Calculated properties

Formula & Functional & Equilibrium interfacial distance d0 [Å] \\
\hline
CuAu(101)/zircon-type YVO4(110) interface & r²SCAN+rVV10 & 2.05 \\
Cu(111)/HfO2(111) (baddeleyite type) interface & r²SCAN+rVV10 & 1.64 \\
CuAu(101)/rhombohedral perovskite-type LaAlO3(10−10) interface & r²SCAN+rVV10 & 2.12 \\
Rh(001)/scheelite-type CaMoO4(001) interface & r²SCAN+rVV10 & 1.70 \\
Sb(0001)/rutile-type ZnF2(100) interface & r²SCAN+rVV10 & 2.64 \\
Pt(111)/rock salt-type MgO(001) interface & r²SCAN+rVV10 & 2.54 \\
Ir(111)/Ga2O3(010) (β-gallia type) interface & r²SCAN+rVV10 & 2.04 \\
La(111)/rock salt-type ZrC(110) interface & r²SCAN+rVV10 & 2.30 \\
Pt(111)/valentinite-type Sb2O3(100) interface & r²SCAN+rVV10 & 2.11 \\
TiN(001) on Mo2N(001) (anti-anatase structure) & r²SCAN+rVV10 & 2.40 \\
Rh(111)/rock salt-type BaO(001) interface & r²SCAN+rVV10 & 2.37 \\
K(110)/HfO2(−111) (baddeleyite type) interface & r²SCAN+rVV10 & 1.92 \\